DFT results

Task: estimate the r2SCAN result for Hg4B4O8·H2O (C2) (remark: with a line 84% as strong at 173 cm⁻¹).
Answer: phonon frequency ω of the strongest Raman-active mode with 120 < ω < 400 cm⁻¹ 144 cm^-1